Calculated properties

According to DFT (r2SCAN), tetragonal La₅Si₂Te (space group I4/mcm, No. 140) has an average Bader volume per La atom of 28.2 Å³, an average Bader volume per Si atom of 29.9 Å³ and an average Bader volume per Te atom of 40.9 Å³.

At the r2SCAN+rVV10 level, monoclinic Cs₅BaTaP₄ (space group Cc, No. 9) shows a ΔE_hull of 0.0 meV atom⁻¹, a cohesive energy (E_coh) of 3.36 eV/atom, a ρ_calc of 4.44 g/cm3 and a SOC-corrected formation energy of -0.761 eV/atom.